Simulation summary

Task: estimate the HSE06 result for extra O atom at an interstitial site near the amorphous HfO2/amorphous Al2O3 interface (5.1 Å into the amorphous Al2O3 from interface 2, bonded to 2 O at charge +2, bonded to 3 Al at charge -2) (remark: one site in one model; the glass itself may hold the carrier; the defect moves or rebonds away from this site; its depth differs with its charge; this method missed its lab check).
Answer: E(+2/0) − EV, with EV of amorphous HfO2 0.78 eV, thermodynamic transition level (+2/0), energy below the conduction band minimum of amorphous HfO2 4.77 eV, E(+2/0) − EV, with EV of amorphous Al2O3 0.65 eV and thermodynamic transition level (+2/0), energy below the conduction band minimum of amorphous Al2O3 4.79 eV

Q: What does TASK give for O-deficient site (V_O) with added N close to the a-HfO2/a-SiO2 interface (5.5 Å into the amorphous HfO2 from interface 1) (remark: one site in one model; the passivant doesn't stay bonded at the defect; the defect moves or rebonds away from this site; includes a wider rearrangement of the stack; an unsure charge correction; the same calculation in HSE06 missed its lab check)?
A: The E(+5/+4) − EV, with EV of amorphous HfO2 is 1.19 eV.